First-principles data

| Crystal | Space group | Theory | Remark | Heat of formation [eV atom⁻¹] |
|---|---|---|---|---|
| Cs2PtF2Br2 | #25 | r2SCAN meta-GGA | - | -1.9 |
| Mg2CdHgTe4 | P3m1 | SevenNet-0+D3(BJ) (machine-learned potential) | - | -0.5 |
| ordered In0.2Al0.8N | #82 | SCAN+rVV10 | doubtful: it includes the strain energy of another functional's geometry | -1.4 |
| TiSi4C5 | #119 | r2SCAN meta-GGA | - | -0.3 |
| MgTi2Rh3 | #123 | r²SCAN+rVV10 | - | -0.8 |
| CsRbK2OI2 | I4mm | rSCAN | - | -1.6 |
| Nb2Pd2LiAg | #38 | r²SCAN+D3(BJ)-ATM | - | 0.0 |
| MoAlSi | #153 | N12 | - | -0.6 |
| W5MoN6 | #187 | optB86b-vdW | - | -0.3 |
| BaHfAs2 | R-3m | HSE06 hybrid DFT | - | -1.2 |
| Ga2Al3PBi4 | #160 | r2SCAN meta-GGA | - | -0.1 |
| MgLuZn | P-62m | GGA-PBEsol | - | -0.2 |